We ran r²SCAN+U on MnSbO4 in Cmmm (calculated at 300 K) and found that its v_median of heat carriers along the axis of largest κ is 4.3 km s⁻¹ and its median phonon scattering time for heat-carrying modes in the direction of best heat conduction is 10 ps.
We ran r²SCAN+rVV10 on RbKCa2Sb2 in P4mm (at 300 K) and found that its median velocity of phonons carrying heat along the worst-conducting direction is 1.2 km s⁻¹ and its median lifetime of heat-carrying phonons along the direction of lowest thermal conductivity is 12 ps.